Bi2SeSTe (space group Cm) was studied in vdW-DF, where its alloy formation enthalpy from the R-3m parent compounds Bi2Se2Te and Bi2S2Te equals 0.250 meV per atom.